First-principles data

At the PBEsol level, rutile TiO2 (100) (d_slab = 6.9 Å) shows an electron affinity (EA) of 5.67 eV. Measurements on TiO2 (rutile, P42/mnm) find an electron affinity of 4 eV (single crystal, derived from Au barrier height, assuming effective mass 9 m0, Au Schottky barrier).

According to PBEsol+D3, antifluorite Li2Se (111) [Fm-3m, cubic] (d_slab = 17.2 Å) has an electron affinity (EA) of 1.13 eV.